{"compound": "ruthenium metal", "space_group": "No. 194", "system": "Ru vacancy at the basal ⟨a⟩ edge dislocation, Burgers vector 1/3⟨11-20⟩, line along ⟨1-100⟩, glide plane (0001), one defect per 9.3 Å of line", "method": "GGA-PBEsol", "distance r from the core center, most stable site [angstrom]": 0.5, "excess Voronoi volume of its most stable site in the clean dislocation core [%]": -2.8}
{"compound": "aluminum nitride", "space_group": "No. 186", "system": "Al vacancy at the threading mixed (a+c) dislocation, Burgers vector 1/3⟨11-23⟩, line along [0001], glide plane (1-100), lowest core structure found, one defect per 10.0 Å of line", "method": "r²SCAN", "distance r from the core center, most stable site, charge state -1 [angstrom]": 4.1, "Voronoi excess volume, before segregation, of its most favourable core site at charge -1 [%]": 6.3}